{"formula": "C6H12Cl2GeSe2", "sg": "Cmc21", "case": "electrons", "xc": "HSE06 + SOC", "S at carrier concentration 1e+18 cm⁻³ and T = 600 K [uV/K]": -694, "S at carrier concentration 1e+19 cm⁻³ and T = 600 K [uV/K]": -496, "S at carrier concentration 1e+20 cm⁻³ and T = 600 K [uV/K]": -300, "S at carrier concentration 1e+21 cm⁻³ and T = 600 K [uV/K]": -118}
{"formula": "orthorhombic sodium aurate", "sg": "Cmcm, no. 63", "case": "free carriers (electrons)", "xc": "HSE06 + SOC", "S at carrier concentration 1e+18 cm⁻³ and T = 600 K [uV/K]": -649, "S at carrier concentration 1e+19 cm⁻³ and T = 600 K [uV/K]": -451, "S at carrier concentration 1e+20 cm⁻³ and T = 600 K [uV/K]": -258, "S at carrier concentration 1e+21 cm⁻³ and T = 600 K [uV/K]": -100}
{"formula": "CuAlGeSe4", "sg": "I-4", "case": "holes", "xc": "HSE06 + SOC", "S at carrier concentration 1e+18 cm⁻³ and T = 600 K [uV/K]": 685, "S at carrier concentration 1e+19 cm⁻³ and T = 600 K [uV/K]": 488, "S at carrier concentration 1e+20 cm⁻³ and T = 600 K [uV/K]": 300, "S at carrier concentration 1e+21 cm⁻³ and T = 600 K [uV/K]": 140}
{"formula": "tetragonal LiBaZr2F11", "sg": "I4/m, no. 87", "case": "free holes", "xc": "r2SCAN + SOC", "remark": "The holes are so heavy that they may hop rather than move in bands, which the calculation assumes", "S at carrier concentration 1e+18 cm⁻³ and T = 600 K [uV/K]": 779, "S at carrier concentration 1e+19 cm⁻³ and T = 600 K [uV/K]": 581, "S at carrier concentration 1e+20 cm⁻³ and T = 600 K [uV/K]": 382, "S at carrier concentration 1e+21 cm⁻³ and T = 600 K [uV/K]": 182}
{"formula": "orthorhombic BaMoON2", "sg": "C2221, no. 20", "case": "free holes", "xc": "r2SCAN + SOC", "remark": "The undoped crystal's own electrons and holes change the coefficient by 10 μV/K or more up to 10¹⁸ per cm³ at 900 K, and the second set's often at heavier doping and lower temperature too. Those values hang on the gap, and on giving electrons and holes the same relaxation time. r2SCAN usually makes a gap too narrow. HSE06 gives these bands a gap of 1.85 eV", "S at carrier concentration 1e+18 cm⁻³ and T = 600 K [uV/K]": 753, "S at carrier concentration 1e+19 cm⁻³ and T = 600 K [uV/K]": 555, "S at carrier concentration 1e+20 cm⁻³ and T = 600 K [uV/K]": 362, "S at carrier concentration 1e+21 cm⁻³ and T = 600 K [uV/K]": 188}
{"formula": "monoclinic barium metasilicate", "sg": "C2/c, no. 15", "case": "free carriers (electrons)", "xc": "r2SCAN + SOC", "S at carrier concentration 1e+18 cm⁻³ and T = 600 K [uV/K]": -488, "S at carrier concentration 1e+19 cm⁻³ and T = 600 K [uV/K]": -293, "S at carrier concentration 1e+20 cm⁻³ and T = 600 K [uV/K]": -121}
{"formula": "tetragonal KNaMoO2F4", "sg": "P4/nmm, no. 129", "case": "free carriers (electrons)", "xc": "HSE06 + SOC", "remark": "The electrons are so heavy that they may hop rather than move in bands, which the calculation assumes", "S at carrier concentration 1e+18 cm⁻³ and T = 600 K [uV/K]": -807, "S at carrier concentration 1e+19 cm⁻³ and T = 600 K [uV/K]": -609, "S at carrier concentration 1e+20 cm⁻³ and T = 600 K [uV/K]": -410, "S at carrier concentration 1e+21 cm⁻³ and T = 600 K [uV/K]": -207}
{"formula": "LiBaBS3", "sg": "P21/c", "case": "holes", "xc": "r2SCAN + SOC", "S at carrier concentration 1e+18 cm⁻³ and T = 600 K [uV/K]": 641, "S at carrier concentration 1e+19 cm⁻³ and T = 600 K [uV/K]": 443, "S at carrier concentration 1e+20 cm⁻³ and T = 600 K [uV/K]": 249, "S at carrier concentration 1e+21 cm⁻³ and T = 600 K [uV/K]": 83}
{"formula": "monoclinic SrAuScTe3", "sg": "P21/m, no. 11", "case": "free holes", "xc": "HSE06 + SOC", "S at carrier concentration 1e+18 cm⁻³ and T = 600 K [uV/K]": 459, "S at carrier concentration 1e+19 cm⁻³ and T = 600 K [uV/K]": 275, "S at carrier concentration 1e+20 cm⁻³ and T = 600 K [uV/K]": 117, "S at carrier concentration 1e+21 cm⁻³ and T = 600 K [uV/K]": 39}
{"formula": "ZrSe3", "sg": "Cmcm", "case": "holes", "xc": "r2SCAN + SOC", "remark": "The undoped crystal's own electrons and holes change the coefficient by 10 μV/K or more up to 10¹⁹ per cm³ at 600 K and up to 10²⁰ at 900 K, and the second set's often at heavier doping and lower temperature too. Those values, of which some even have their sign reversed, hang on the gap, and on giving electrons and holes the same relaxation time. r2SCAN usually makes a gap too narrow. HSE06 gives these bands a gap of 0.91 eV", "S at carrier concentration 1e+18 cm⁻³ and T = 600 K [uV/K]": 42, "S at carrier concentration 1e+19 cm⁻³ and T = 600 K [uV/K]": 406, "S at carrier concentration 1e+20 cm⁻³ and T = 600 K [uV/K]": 234, "S at carrier concentration 1e+21 cm⁻³ and T = 600 K [uV/K]": 90}
{"formula": "orthorhombic BaLa2In2S7", "sg": "Pbam, no. 55", "case": "free holes", "xc": "r2SCAN + SOC", "S at carrier concentration 1e+18 cm⁻³ and T = 600 K [uV/K]": 636, "S at carrier concentration 1e+19 cm⁻³ and T = 600 K [uV/K]": 440, "S at carrier concentration 1e+20 cm⁻³ and T = 600 K [uV/K]": 258, "S at carrier concentration 1e+21 cm⁻³ and T = 600 K [uV/K]": 130}
{"formula": "Be2SnGeP4", "sg": "I-4", "case": "electrons", "xc": "HSE06 + SOC", "S at carrier concentration 1e+18 cm⁻³ and T = 600 K [uV/K]": -570, "S at carrier concentration 1e+19 cm⁻³ and T = 600 K [uV/K]": -375, "S at carrier concentration 1e+20 cm⁻³ and T = 600 K [uV/K]": -198, "S at carrier concentration 1e+21 cm⁻³ and T = 600 K [uV/K]": -88}
{"formula": "tetragonal Ba2TiSe2S2", "sg": "I4/mmm, no. 139", "case": "free carriers (electrons)", "xc": "r2SCAN + SOC", "remark": "The undoped crystal's own electrons and holes change the coefficient by 10 μV/K or more up to 10¹⁹ per cm³ at 300 K, up to 10²⁰ at 600 K and up to 10²⁰ at 900 K, and the second set's often at heavier doping and lower temperature too. Those values hang on the gap, and on giving electrons and holes the same relaxation time. r2SCAN can close a real gap. HSE06 gives these bands a gap of 0.36 eV", "S at carrier concentration 1e+18 cm⁻³ and T = 600 K [uV/K]": -49, "S at carrier concentration 1e+19 cm⁻³ and T = 600 K [uV/K]": -58, "S at carrier concentration 1e+20 cm⁻³ and T = 600 K [uV/K]": -84}
{"formula": "AcBr3", "sg": "P63/m", "case": "holes", "xc": "HSE06 + SOC", "S at carrier concentration 1e+18 cm⁻³ and T = 600 K [uV/K]": 702, "S at carrier concentration 1e+19 cm⁻³ and T = 600 K [uV/K]": 504, "S at carrier concentration 1e+20 cm⁻³ and T = 600 K [uV/K]": 307, "S at carrier concentration 1e+21 cm⁻³ and T = 600 K [uV/K]": 125}
{"formula": "tetragonal LaB2C2", "sg": "P4/mbm, no. 127", "case": "free carriers (electrons)", "xc": "r2SCAN + SOC", "remark": "The undoped crystal's own electrons and holes change the coefficient by 10 μV/K or more up to 10²¹ per cm³ at 300 K, up to 10²¹ at 600 K and up to 10²¹ at 900 K, and the second set's often at heavier doping and lower temperature too. Those values hang on the overlap, and on giving electrons and holes the same relaxation time. r2SCAN can close a real gap", "S at carrier concentration 1e+18 cm⁻³ and T = 600 K [uV/K]": -8, "S at carrier concentration 1e+19 cm⁻³ and T = 600 K [uV/K]": -8, "S at carrier concentration 1e+20 cm⁻³ and T = 600 K [uV/K]": -7, "S at carrier concentration 1e+21 cm⁻³ and T = 600 K [uV/K]": -7}
{"formula": "NZP-type calcium titanium phosphate", "case": "free holes", "xc": "HSE06 + SOC", "remark": "The holes are so heavy that they may hop rather than move in bands, which the calculation assumes", "S at carrier concentration 1e+18 cm⁻³ and T = 600 K [uV/K]": 819, "S at carrier concentration 1e+19 cm⁻³ and T = 600 K [uV/K]": 621, "S at carrier concentration 1e+20 cm⁻³ and T = 600 K [uV/K]": 422, "S at carrier concentration 1e+21 cm⁻³ and T = 600 K [uV/K]": 220}
{"formula": "D024 HfPt3", "sg": "P63/mmc", "case": "electrons", "xc": "HSE06 + SOC", "S at carrier concentration 1e+18 cm⁻³ and T = 600 K [uV/K]": -2, "S at carrier concentration 1e+19 cm⁻³ and T = 600 K [uV/K]": -2, "S at carrier concentration 1e+20 cm⁻³ and T = 600 K [uV/K]": -4, "S at carrier concentration 1e+21 cm⁻³ and T = 600 K [uV/K]": -14}
{"formula": "NaBeB3O6", "sg": "Pna21", "case": "electrons", "xc": "r2SCAN + SOC", "S at carrier concentration 1e+18 cm⁻³ and T = 600 K [uV/K]": -519, "S at carrier concentration 1e+19 cm⁻³ and T = 600 K [uV/K]": -323, "S at carrier concentration 1e+20 cm⁻³ and T = 600 K [uV/K]": -144}
{"formula": "rhombohedral lithium hexafluorobismuthate", "sg": "R-3, no. 148", "case": "free carriers (electrons)", "xc": "HSE06 + SOC", "S at carrier concentration 1e+18 cm⁻³ and T = 600 K [uV/K]": -617, "S at carrier concentration 1e+19 cm⁻³ and T = 600 K [uV/K]": -419, "S at carrier concentration 1e+20 cm⁻³ and T = 600 K [uV/K]": -228, "S at carrier concentration 1e+21 cm⁻³ and T = 600 K [uV/K]": -79}
{"formula": "trigonal BaSr2O3", "sg": "P-3m1, no. 164", "case": "free holes", "xc": "r2SCAN + SOC", "S at carrier concentration 1e+18 cm⁻³ and T = 600 K [uV/K]": 867, "S at carrier concentration 1e+19 cm⁻³ and T = 600 K [uV/K]": 669, "S at carrier concentration 1e+20 cm⁻³ and T = 600 K [uV/K]": 471, "S at carrier concentration 1e+21 cm⁻³ and T = 600 K [uV/K]": 278}
{"formula": "BZT (barium zinc tantalate)", "case": "free carriers (electrons)", "xc": "HSE06 + SOC", "S at carrier concentration 1e+18 cm⁻³ and T = 600 K [uV/K]": -615, "S at carrier concentration 1e+19 cm⁻³ and T = 600 K [uV/K]": -419, "S at carrier concentration 1e+20 cm⁻³ and T = 600 K [uV/K]": -241, "S at carrier concentration 1e+21 cm⁻³ and T = 600 K [uV/K]": -126}
{"formula": "LaAlTe2", "sg": "Pm", "case": "electrons", "xc": "HSE06 + SOC", "S at carrier concentration 1e+18 cm⁻³ and T = 600 K [uV/K]": -525, "S at carrier concentration 1e+19 cm⁻³ and T = 600 K [uV/K]": -346, "S at carrier concentration 1e+20 cm⁻³ and T = 600 K [uV/K]": -175, "S at carrier concentration 1e+21 cm⁻³ and T = 600 K [uV/K]": -83}
{"formula": "SrCaSn", "sg": "Pnma", "case": "electrons", "xc": "r2SCAN + SOC", "remark": "The undoped crystal's own electrons and holes change the coefficient by 10 μV/K or more up to 10¹⁸ per cm³ at 600 K and up to 10¹⁹ at 900 K, and the second set's often at heavier doping and lower temperature too. Those values hang on the gap, and on giving electrons and holes the same relaxation time. r2SCAN usually makes a gap too narrow. HSE06 gives these bands a gap of 0.64 eV", "S at carrier concentration 1e+18 cm⁻³ and T = 600 K [uV/K]": -468, "S at carrier concentration 1e+19 cm⁻³ and T = 600 K [uV/K]": -297, "S at carrier concentration 1e+20 cm⁻³ and T = 600 K [uV/K]": -158, "S at carrier concentration 1e+21 cm⁻³ and T = 600 K [uV/K]": -81}
{"formula": "rhombohedral ScWN3", "sg": "R3c, no. 161", "case": "free carriers (electrons)", "xc": "r2SCAN + SOC", "S at carrier concentration 1e+18 cm⁻³ and T = 600 K [uV/K]": -645, "S at carrier concentration 1e+19 cm⁻³ and T = 600 K [uV/K]": -447, "S at carrier concentration 1e+20 cm⁻³ and T = 600 K [uV/K]": -256, "S at carrier concentration 1e+21 cm⁻³ and T = 600 K [uV/K]": -111}
{"formula": "Ba5SrS6", "sg": "C2/m", "case": "holes", "xc": "r2SCAN + SOC", "S at carrier concentration 1e+18 cm⁻³ and T = 600 K [uV/K]": 741, "S at carrier concentration 1e+19 cm⁻³ and T = 600 K [uV/K]": 543, "S at carrier concentration 1e+20 cm⁻³ and T = 600 K [uV/K]": 349, "S at carrier concentration 1e+21 cm⁻³ and T = 600 K [uV/K]": 172}
{"formula": "triclinic C6H16N2O10Te2V2", "sg": "P-1, no. 2", "case": "free holes", "xc": "r2SCAN + SOC", "S at carrier concentration 1e+18 cm⁻³ and T = 600 K [uV/K]": 697, "S at carrier concentration 1e+19 cm⁻³ and T = 600 K [uV/K]": 499, "S at carrier concentration 1e+20 cm⁻³ and T = 600 K [uV/K]": 301, "S at carrier concentration 1e+21 cm⁻³ and T = 600 K [uV/K]": 104}
{"formula": "monoclinic SrZrSiO5", "sg": "C2/c, no. 15", "case": "free holes", "xc": "r2SCAN + SOC", "S at carrier concentration 1e+18 cm⁻³ and T = 600 K [uV/K]": 772, "S at carrier concentration 1e+19 cm⁻³ and T = 600 K [uV/K]": 574, "S at carrier concentration 1e+20 cm⁻³ and T = 600 K [uV/K]": 376, "S at carrier concentration 1e+21 cm⁻³ and T = 600 K [uV/K]": 177}
{"formula": "SrCa3S4", "sg": "Cmmm", "case": "electrons", "xc": "r2SCAN + SOC", "S at carrier concentration 1e+18 cm⁻³ and T = 600 K [uV/K]": -593, "S at carrier concentration 1e+19 cm⁻³ and T = 600 K [uV/K]": -396, "S at carrier concentration 1e+20 cm⁻³ and T = 600 K [uV/K]": -206, "S at carrier concentration 1e+21 cm⁻³ and T = 600 K [uV/K]": -65}
{"formula": "BiSbO3", "sg": "Pnnm", "case": "electrons", "xc": "HSE06 + SOC", "S at carrier concentration 1e+18 cm⁻³ and T = 600 K [uV/K]": -620, "S at carrier concentration 1e+19 cm⁻³ and T = 600 K [uV/K]": -422, "S at carrier concentration 1e+20 cm⁻³ and T = 600 K [uV/K]": -229, "S at carrier concentration 1e+21 cm⁻³ and T = 600 K [uV/K]": -73}
{"formula": "Hg4TeSe2S", "sg": "I-42m", "case": "electrons", "xc": "HSE06 + SOC", "S at carrier concentration 1e+18 cm⁻³ and T = 600 K [uV/K]": -73, "S at carrier concentration 1e+19 cm⁻³ and T = 600 K [uV/K]": -80}
{"formula": "orthorhombic DySI", "sg": "Pmmn, no. 59", "case": "free carriers (electrons)", "xc": "DFT-HSE06", "S at carrier concentration 1e+18 cm⁻³ and T = 600 K [uV/K]": -746, "S at carrier concentration 1e+19 cm⁻³ and T = 600 K [uV/K]": -548, "S at carrier concentration 1e+20 cm⁻³ and T = 600 K [uV/K]": -353, "S at carrier concentration 1e+21 cm⁻³ and T = 600 K [uV/K]": -169}
{"formula": "orthorhombic HfPdSi", "sg": "Pnma, no. 62", "case": "free holes", "xc": "r2SCAN + SOC", "remark": "The undoped crystal's own electrons and holes change the coefficient by 10 μV/K or more up to 10²⁰ per cm³ at 300 K, up to 10²¹ at 600 K and up to 10²¹ at 900 K, and the second set's often at heavier doping and lower temperature too. Those values, of which some even have their sign reversed, hang on the overlap, and on giving electrons and holes the same relaxation time. HSE06 gives these bands no gap", "S at carrier concentration 1e+18 cm⁻³ and T = 600 K [uV/K]": -4, "S at carrier concentration 1e+19 cm⁻³ and T = 600 K [uV/K]": -2, "S at carrier concentration 1e+20 cm⁻³ and T = 600 K [uV/K]": 14, "S at carrier concentration 1e+21 cm⁻³ and T = 600 K [uV/K]": 67}